Computed values

DD-PBE0 on r²SCAN geometries gives an extra Zn atom in amorphous SnO2 (Fermi level at mid-gap) (remark: not checked against measurements; a learned potential made the glass) a lowest-energy charge state of 2 e.
r2SCAN gives Ga-site Al with added F close to the a-HfO$_{2}$/a-InGaZnO$_{4}$ interface (1.0 Å deep in a-InGaZnO$_{4}$, measured from interface 1) (remark: one site in one model; a metastable level in HSE06; the glass itself may hold the carrier; the passivant doesn't stay bonded at the defect; includes a wider rearrangement of the stack; the same calculation in HSE06 missed its lab check) a defect level (0/-1) above E$_{V}$ of a-InGaZnO$_{4}$ of 0.88 eV.
LDA gives monoclinic P21/c Hf$_{0.5}$Zr$_{0.5}$O$_{2}$ co-doped with Ca (6.25%) and Ta (12.5%) on the cation sublattice (fully relaxed, single Hf$_{13}$Zr$_{13}$Ta$_{4}$Ca$_{2}$O$_{64}$ SQS) (remark: not checked against measurements) a minimum pseudocubic lattice parameter of 5.065 Å, a middle pseudocubic lattice parameter of 5.156 Å and a pseudocubic long-axis length of 5.221 Å.
r2SCAN predicts that substitutional Zn on the Co site at the coincidence-site interface of Si-terminated CoSi$_{2}$(111) and Ta-terminated WC-structured TaN(0001) (substituting on the most compressed Co site, one solute atom per 0.86 nm², matched at 7:12 surface cells, rotated by 10.9°, TaN strained by -2.2% and -2.2%) (remark: not checked against measurements; an idealized interface, with no sites tried inside the TaN) has a segregation energy relative to a substitutional site in bulk CoSi$_{2}$ (negative = favorable segregation) of 0.49 eV.
r2SCAN predicts that layered hexagonal (held flat) AlN with Zn on 4.17% of the cation sites and Ge on 4.17% of the cation sites (stress-free, one quasi-random Al44Zn2Ge2N48 cell) (remark: not checked against measurements) has an E − E$_{wz}$ of 262.6 meV per formula unit.
r2SCAN gives a H–H defect pair (H$_{i}$–H$_{i}$) in hexagonal La$_{2}$O$_{3}$ (charge 0, C2h symmetry, local vibrational mode: the 3rd highest of 4, mainly a rattling of the whole H2 molecule) an ω$_{harm}$ of 720 1/cm.
PBEsol at r²SCAN's lattice gives a vacancy–Si defect pair (Va$_{O}$–Si$_{Al}$) in theta-Al$_{2}$O$_{3}$ (charge +1, at a 3-fold site of O, C1 symmetry, atom: the defect's Si, with 3 O as neighbours) a highest single-atom vibrational wavenumber with all other atoms frozen of 552 1/cm.
r²SCAN+rVV10 predicts that a (110)-stacked superlattice of perovskite-structured CaTiO$_{3}$ and CaHfO$_{3}$ (P21/c phase, 1/1 cation-layer periodicity, no external stress) (remark: not checked against measurements) has a maximum deviation of oxygen from its ideal crystallographic position of 0.59 Å.
optB86b-vdW on r²SCAN geometries gives vacancy-mediated migration of Mg in MoSi$_{2}$ (I4/mmm) (on the Si sublattice, in a pair with one Si vacancy) (remark: not checked against measurements; may not be converged with the cell's size) an E$_{b}$(solute–vacancy), with E$_{b}$ > 0 for attraction of -0.17 eV.
optB88-vdW//rev-vdW-DF2 predicts that Pt(CH$_{3}$)$_{2}$(CO)$_{2}$/PtSi(011) (b < a < c setting, Si-terminated) with 15.8 Si/nm² preadsorbed (lateral cell area: 1.58 nm²) (remark: the same calculation in rev-vdW-DF2 missed its lab check on clean surfaces; the surface itself rearranges; the search may have missed a lower arrangement of the layer) has an adsorption energy E$_{ads}$ (negative = bound) of -1.33 eV.
transition-state theory with Eckart tunneling on r²SCAN-D4//ωB97X-D3(BJ) predicts that the gas-phase oxidative addition IrCp + CH3OH → IrH(CH3O)Cp (remark: the same calculation in ωB97M-V missed its lab check on rates; needs a change of spin, so may be far slower; another path, which needs no crossing of spins, may set the rate; overstated, as the saddle lies below the reactants; may be far slower at low pressure; strong spin-orbit coupling is left out) has a log10 of the high-pressure-limit rate constant (cm³ molecule⁻¹ s⁻¹) for the singlet pathway at 100 °C of -9.4, a log10 of the high-pressure-limit rate constant (cm³ molecule⁻¹ s⁻¹) for the singlet pathway at 200 °C of -9.3, a log10 of the high-pressure-limit rate constant (cm³ molecule⁻¹ s⁻¹) for the singlet pathway at 300 °C of -9.3 and a log10 of the high-pressure-limit rate constant (cm³ molecule⁻¹ s⁻¹) for the singlet pathway at 400 °C of -9.4.
HSE06 ΔSCF on HSE06+D3(BJ) geometries gives an O atom (bonded to 1 H at 0.97 Å and 2 Al at 1.78 to 2.04 Å; 0.0 Å from the defect's centre; 1.7 Å into the amorphous Al2O3 from the interface) at an O dangling bond (backed by one Al) (charge -1; 1.7 Å into the amorphous Al2O3 from the interface) in a stack of amorphous Al$_{2}$O$_{3}$/monolayer WSe$_{2}$ stack (remark: atoms' shifts narrowly missed their lab check; one small model of the interface; includes a wider rearrangement of the stack; a bond of the stack has broken; the defect has rebonded away from its first site) an O 1s chemical shift from the average binding energy in the bulk-like region of the amorphous Al$_{2}$O$_{3}$ in the absence of the defect of 0.02 eV.
r²SCAN molecular dynamics predicts that one impact of a neutral 25 eV Xe atom on single-layer MoS$_{2}$ (θ = 0°, impact point 0.1 Å from the topmost Mo, trajectory 1.77 Å and 1.80 Å from two uppermost S atoms, T = 0 K, depth measured downward from the host's top atom, negative above it) (remark: one trajectory, not a mean) has a ΔPE at 683.1 fs of 7.30 eV.
PBEsol on r²SCAN geometries gives Si on Al's site in PtAl2 (Fm-3m) (remark: not checked against measurements) a solution energy of Si relative to bulk Si and bulk Al of 0.28 eV.
DD-PBE0 on HSE06 geometries gives Li on Ga's site next to Ti on Ga's site in beta-Ga2O3 (C2/m) (charge +1, spin 1, on the Ga site with 4 O at a mean 1.84 Å and the Ga site with 6 O at a mean 2.00 Å, about C1 symmetry, nucleus: Ga with 4 O at 1.82 to 1.89 Å, 1.89 Å from the atom with the most spin) (remark: the isotropic part lacks core polarization) an A$_{iso}$(⁶⁹Ga) of -39.1 MHz and a Ga-69 dipolar hyperfine constant A$_{dip}$ (A∥ = A$_{iso}$ + 2A_dip) of 0.63 MHz.
PBEsol at r²SCAN's lattice gives B on C's site next to Si on C's site in C (Fd-3m) (charge +1, C3v symmetry) a ⟨d(B–C)⟩ over 3 C neighbors of the defect B of 1.528 Å.
rev-vdW-DF2 predicts that H$_{2}$* → 2 H* on Al/Ni-terminated NiAl(110) with 4.3 N(CH$_{3}$)$_{2}$ per nm² preadsorbed (lateral cell area: 0.94 nm²) (remark: this method missed its lab check on clean surfaces' barriers; the barrier may be far too high, as the path may not begin at the reactant's lowest pose) has an E$_{TS}$ − E$_{IS}$, with the adsorbed reactant as initial state of 0.30 eV, a reverse activation barrier from the separately adsorbed products of 1.05 eV and a difference in gas-referenced transition-state energy between the covered and clean surfaces (covered − clean) of 0.06 eV.
HSE06 predicts that the H-decorated •Si≡Si_3 center in the near-interface region of a HfSiO$_{4}$/Si(001) stack (0.6 Å into the silicon from its lower (001) interface with HfSiO$_{4}$ (interface 2)) (remark: one site in one model; a lower structure may be missing; this method missed its lab check) has a defect passivation energy with chemical potentials set by H$_{2}$ molecules (Fermi energy at Si midgap, negative if exothermic) of -1.19 eV.
DD-PBE0 on HSE06 geometries gives a N–Ga defect pair (N$_{O}$–Ga$_{In}$) in bixbyite In$_{2}$O$_{3}$ (charge +3, spin 1, on the In site with 6 O at a mean 2.19 Å, about C1 symmetry, nucleus: Ga with 4 O at 1.89 to 1.97 Å and 1 N at 2.06 Å, part of the defect, 2.06 Å from the atom with the most spin) (remark: the ground state is unsure) a ⁶⁹Ga quadrupole coupling constant of 50.7 MHz and an atomic spin population (Voronoi partitioning) of 0.044 electrons.
r²SCAN molecular dynamics gives one impact of a neutral 25 eV Ar atom on initially clean Si(100)-p(2×2) buckled-dimer surface with F at a coverage of 16.9 × 10¹⁴ cm⁻² (normal impact, aimed 0.1 Å from the top Si atom, perpendicular distances of the path 1.43 Å to F 0.7 Å above the top and 1.53 Å to F 0.7 Å above the top, slab temperature 0 K, depth zero at the host's highest atom, positive into the slab, negative above) (remark: one trajectory, not a mean) a nearest-neighbor distance d$_{NN}$ of the projectile at 81.4 fs of 3.42 Å and a nearest-neighbor distance d$_{NN}$ of the projectile at 111.3 fs of 3.92 Å.
r2SCAN predicts that NaCl (Fm-3m) (under (111)[11-2] shear, all other stress components relaxed) (remark: past the first instability in r2SCAN) has an ε$_{⊥}$ (normal to the slip plane) at shear strain γ = 49% of 17.0 %.
RPBE predicts that a Ge dangling bond (backed by two Si and one Ge) near the interface of SiO2 on relaxed Si0.25Ge0.75(001) (0.9 Å into the Si0.25Ge0.75 from interface 1, total charge 0, reaction: Ge-H + H2O → Ge-OH + H2) (remark: one path at one site in one model; an end point may not be fully relaxed; the reactants have a lower arrangement; not checked against measurements) has a forward reaction barrier of 1.58 eV.
LAK on r²SCAN geometries predicts that a Ga atom (bonded to 4 O; 3.34 Å from the defect) at an O vacancy holding one H (charge +1; as H on metal; the missing O was bonded to 2 Ga and 1 Zn; nearest metals Ga at 1.8 Å, Ga at 1.9 Å, Zn at 2.6 Å, Zn at 2.9 Å and Ga at 3.3 Å) in Ga-Zn-O in the amorphous phase (Ga:Zn at. ratio 1:1) (remark: such values missed their lab check; a learned potential made the glass) has a C_Q(⁷¹Ga) of 30.8 MHz.
rev-vdW-DF2 predicts that an interstitial F atom in the subsurface layers of the Si/Ti-terminated Ti$_{5}$Si$_{3}$(0001) slab (weakest-bound of 5 F_ads per cell (10.4 nm⁻²) taken to its lowest-energy site with depth between 2.15 and 4.3 Å, the rest remaining F_ads) (remark: this method missed its lab check on pure metals; reference state: metastable, as a structure with one of the layer's atoms under the surface lies lower) has a relative energy (on-surface fluorine taken as zero) of -0.95 eV.